First-principles data

crystal  system  theory  O kinetic energy perpendicular to the surface at 66.39 fs [eV]  O kinetic energy perpendicular to the surface at 84.39 fs [eV]
fluorinated bixbyite In2O3(111), with 10.1 F per nm²  recoil ejection of O from the surface, kick along the outward normal to the O atom, which has 4 O-In bonds to the surface and lies 2.36 Å below the highest atom, 1.78 nm² cell at 0 K, one trajectory after a recoil of 8.522 eV  r2SCAN molecular dynamics  0.55  0.43